When GaYH2 in Cmcm is calculated with r²SCAN, the net magnetic moment μ is 0.0 μ_B/atom. We ran r²SCAN on Sr2NCl in R-3m and found that its net magnetic moment μ is 0.0 μ_B/atom. We ran r²SCAN+rVV10 on WTlKO4 in C2/c and found that its net magnetic moment μ is 0.0 μ_B/atom. We ran r²SCAN on Cu2LiAs2 in I4/mmm and found that its net magnetic moment μ is 0.0 μ_B/atom. When IrPa3 in Cmcm is calculated with r²SCAN, the net magnetic moment μ is 0.0 μ_B/atom. We ran r²SCAN+rVV10 on NIO5 in Cm and found that its net magnetic moment μ is 0.0 μ_B/atom. When MoNaN2 in P63/mmc is calculated with GGA-PBE, the net magnetic moment μ is 0.0 μ_B/atom. We ran r²SCAN+U on WO2 in P63/mmc and found that its net magnetic moment μ is 0.0 μ_B/atom. We ran r²SCAN+rVV10 on TlAuK6Se3 in P63mc and found that its net magnetic moment μ is 0.0 μ_B/atom. We ran HSE on Ti2CdMgO6 in R3 and found that its net magnetic moment μ is 0.0 μ_B/atom. We ran r²SCAN on SrLa4Ti4O15 in P-3c1 and found that its net magnetic moment μ is 0.0 μ_B/atom. When TaGe2 in Pnma is calculated with r²SCAN+rVV10, the net magnetic moment μ is 0.0 μ_B/atom. We ran r²SCAN on SrBaGeO4 in Pnma and found that its net magnetic moment μ is 0.0 μ_B/atom. We ran r²SCAN on ZnIn2I4 in P21 and found that its net magnetic moment μ is 0.0 μ_B/atom. We ran r²SCAN+rVV10 on Al2Zr3C4 in R-3m and found that its net magnetic moment μ is 0.0 μ_B/atom. We ran r²SCAN on SrTeS3 in P212121 and found that its net magnetic moment μ is 0.0 μ_B/atom. When CsNbP2O8 in C2/m is calculated with r²SCAN, the net magnetic moment μ is 0.0 μ_B/atom. When (HF)2(CO2) in Cm is calculated with r²SCAN+rVV10, the net magnetic moment μ is 0.0 μ_B/atom. We ran r²SCAN on AgNaSe in P4/nmm and found that its net magnetic moment μ is 0.0 μ_B/atom. We ran r²SCAN+rVV10 on Sr2S3O11 in P1 and found that its net magnetic moment μ is 0.0 μ_B/atom. We ran r²SCAN on LaNa3S3 in I4132 and found that its net magnetic moment μ is 0.0 μ_B/atom. When CuPt2Ir4Li in P3m1 is calculated with r²SCAN, the net magnetic moment μ is 0.0 μ_B/atom. When B2 HgMg is calculated with GGA-PBE, the net magnetic moment μ is 0.0 μ_B/atom. We ran r²SCAN+rVV10 on SrRa2Br6 in Immm and found that its net magnetic moment μ is 0.0 μ_B/atom. We ran r²SCAN on Ti2Ba3GeO9 in C2 and found that its net magnetic moment μ is 0.0 μ_B/atom. When Lu2ReAl in Fm-3m is calculated with r²SCAN, the net magnetic moment μ is 0.0 μ_B/atom. We ran r²SCAN on Al4CuLaSi2 in P4/mmm and found that its net magnetic moment μ is 0.0 μ_B/atom. We ran r²SCAN+rVV10 on Ga2CdTe2Cl4 in P2/m and found that its net magnetic moment μ is 0.0 μ_B/atom. We ran r²SCAN on Nb2NaRbS4 in P-3m1 and found that its net magnetic moment μ is 0.0 μ_B/atom. When Mn3LuB2 in P6/mmm is calculated with r²SCAN, the net magnetic moment μ is 1.1 μ_B/atom. We ran r²SCAN on zinc-blende CdSe and found that its net magnetic moment μ is 0.0 μ_B/atom. When Pt2SrGe2 in P4/nmm is calculated with r²SCAN+rVV10, the net magnetic moment μ is 0.0 μ_B/atom.